DFT (r2SCAN) predicts that tetragonal Sn4ZnPt3Y2 (space group P-4m2) has a states at the Fermi level per eV per atom of its element (Y 4d) of 0.64, a states at the Fermi level per eV per atom of its element (Pt 5d) of 0.21, a states at the Fermi level per eV per atom of its element (Zn 3d) of 0.010, a states at the Fermi level per eV per atom of its element (Sn 5s) of 0.059 and a states at the Fermi level per eV per atom of its element (Sn 5p) of 0.31.